DFT results

Task: estimate the r2SCAN molecular dynamics result for one impact of a neutral 5 eV Cl atom on amorphous SiO2 slab bearing 1.4 free OH groups per square nanometer (incident along the normal, aimed at a point 0.1 Å from the highest Si atom, on a line that passes 1.28 Å from O at the top and 1.96 Å from H 0.1 Å above the top, slab at 0 K) (remark: the total energy wasn't well conserved; one trajectory, not a mean; a learned potential made the glass).
Answer: largest kinetic energy acquired by a recoiling O atom of the target 1.57 eV, largest kinetic energy acquired by a recoiling Si atom of the target 0.64 eV and largest kinetic energy acquired by a recoiling H atom of the target 0.20 eV

Task: estimate the r²SCAN result for an O atom (bonded to 2 In and 2 Zn; 3.67 Å from the defect) at an O vacancy (charge 0; the missing O was bonded to 3 In and 1 Zn; nearest metals In at 2.0 Å, In at 2.1 Å, In at 2.5 Å, Zn at 2.8 Å and In at 3.0 Å) in indium zinc oxide (amorphous, 2 In per 1 Zn) (remark: not checked against measurements; a learned potential made the glass; it may ionize in a larger cell; with the core hole its sign may differ).
Answer: initial-state ΔBE(O 1s) vs. the O mean in the defect-free film 0.33 eV and ΔEB(O 1s, initial state) with respect to the same site in the defect-free cell 0.06 eV